Computed values

Pb2CdSTe2 (space group P-3m1), (11-20) facet, 4.3 Å thick film by HSEsol => electron affinity 3.65 eV
PtSe2 (platinum selenide) (space group R-3m), 2D slab, N = 3 layers by vdW-DF => electron affinity 4.68 eV
AgP2VS6 (space group P2/c), 2D slab, 1L nanosheet by r2SCAN+D3(BJ) (remark: not the ground state) => electron affinity 5.88 eV
Tl2Pb2Se3 (thallium lead selenide) (space group C2/m), (110) facet, 12.4 Å thick film by HISS => electron affinity 3.35 eV
Cd2HgTe3 (cadmium mercury telluride) (space group Pmn2_1), (100) facet, 9.2 Å thick film by r²SCAN => electron affinity 3.95 eV
Mg2SnSiAs4 (space group I-4), (100) facet, 15.0 Å thick film by DFT-LDA => electron affinity 3.87 eV
YWN3 (yttrium tungsten nitride) (space group Ama2), (100) facet, 7.5 Å thick film by HSE => electron affinity 1.99 eV
GeTe2, film with its surfaces parallel to the (001) planes, ca. 12 Å thick, outermost tellurium exchanged for sulfur by HSE => electron affinity 4.68 eV